formula; case; theory; remark; IS energy w.r.t. neutral DB + H₂(g) + h⁺ at E_VBM(4H-SiC) [eV]
O dangling bond (backed by one Si) near the interface of SiO2 on the polar faces of 4H-SiC; 3.3 Å into the amorphous SiO2 from interface 1, the Si face, (0001), of 4H-SiC against SiO2, total charge +1, reaction: O-H + H in a bond of the channel → bare O + H2; HISS; "one path at one site in one model; the bonds that change differ from those named; an end point may not be fully relaxed; the path dips below its start; not checked against measurements"; -3.70